Computed values

CoPtAl2 in P4/mmm, no. 123 by revTPSS (remark: doubtful: it includes the strain energy of another functional's geometry) -> E_f -0.76 eV/atom
Zn2N in R-3m, no. 166 by r2SCAN+D3(BJ) (remark: doubtful: it includes the strain energy of another functional's geometry) -> E_f 0.27 eV/atom
ordered Ge0.25Si0.75O2 in P321, no. 150, P321 order with 12% unlike pairs by SevenNet-l3i5 (machine-learned potential) -> E_f -2.49 eV/atom
HfMoN2 in P-6m2, no. 187 by PBEsol -> E_f -1.08 eV/atom
TaW2MoS8 in Pmm2, no. 25 by r2SCAN (remark: doubtful: it includes the strain energy of another functional's geometry) -> E_f -0.99 eV/atom
Ge2Sb4Se3Te5 in R3m by LDA -> E_f -0.17 eV/atom
ErCr6Pb6 in Cmmm, no. 65 by PBE -> E_f 0.37 eV/atom
HfWO5 in Pm, no. 6 by PBE (remark: doubtful: it includes the strain energy of another functional's geometry) -> E_f -2.62 eV/atom
Al2SeS in R3m, R3m order with 17% unlike pairs by PBE+D3(BJ) -> E_f -0.78 eV/atom
In2Al3As5 in R3m by PET-OMat-S (machine-learned potential) -> E_f -0.35 eV/atom
Co2WReO8 in P2, no. 3 by PBEsol (remark: doubtful: it includes the strain energy of another functional's geometry) -> E_f -1.52 eV/atom
Pb3Ge2S5 in R-3m, no. 166 by LDA -> E_f -0.48 eV/atom
Pb2CuO2Br in R-3m, no. 166 by PBEsol -> E_f -0.91 eV/atom
Mg2ScTa in Pmm2, no. 25 by PET-OMat-S (machine-learned potential) -> E_f 0.25 eV/atom
InGaNSb in Pmm2, no. 25 by PET-OMAD-S (machine-learned potential) -> E_f 0.07 eV/atom
GeBiSbSe4 in I-4m2, no. 119 by PBE (remark: doubtful: it includes the strain energy of another functional's geometry) -> E_f -0.15 eV/atom
HfTi3S8 in P-4m2 by PBEsol (remark: doubtful: it includes the strain energy of another functional's geometry) -> E_f -1.09 eV/atom
ScTaIn2 in Cmmm, no. 65 by PBE (remark: doubtful: it includes the strain energy of another functional's geometry) -> E_f -0.06 eV/atom
Nb3VC2N2 in R3m, no. 160 by r2SCAN -> E_f -0.89 eV/atom
ordered Sn2.5Ge0.5C2 in R3m, no. 160 by r2SCAN (remark: doubtful: it includes the strain energy of another functional's geometry) -> E_f 0.73 eV/atom
VHfSi2 in Pmmm, no. 47 by SCAN -> E_f -0.31 eV/atom
HfMoTiO6 in P3m1 by PBEsol (remark: doubtful: it includes the strain energy of another functional's geometry) -> E_f -2.82 eV/atom
Sr2AlTaO6 in P4/mmm, no. 123 by revPBE (remark: doubtful: it includes the strain energy of another functional's geometry) -> E_f -2.81 eV/atom
TiTaRu2 in P2/m, no. 10 by PET-OMat-S (machine-learned potential) -> E_f -0.16 eV/atom
BiVC2 in R3m, no. 160 by PET-OMat-S+D3(BJ) (machine-learned potential) -> E_f 0.96 eV/atom
ordered W0.5Mo0.5S1.5Te0.5 in P21/m, no. 11 by r2SCAN+rVV10 -> E_f -0.80 eV/atom
InLiO in Pma2, no. 28 by rev-vdW-DF2 -> E_f -1.29 eV/atom
NbAs2O6 in Pbca by PBEsol -> E_f -1.63 eV/atom
Hf2Ge2PI in P4mm, no. 99 by PBE -> E_f -0.53 eV/atom
ordered Sc0.5In0.5N in P4/mmm, no. 123 by RPBE -> E_f -0.57 eV/atom
ordered GaSe0.5S0.5, 2D form by RPBE -> E_f -0.59 eV/atom
RuRhCo2 in P3m1 by PBEsol -> E_f 0.09 eV/atom